| formula | system | method | remark | ¹¹⁵In quadrupole coupling C_Q (eQV_zz/h) [MHz] |
|---|---|---|---|---|
| a-In2O3 | In atom (bonded to 4 O at 2.04 to 2.10 Å), defect-free, quenched sample 5 | r²SCAN with semicore states | such values missed their lab check, which had only other elements; a learned potential made the glass | 279 |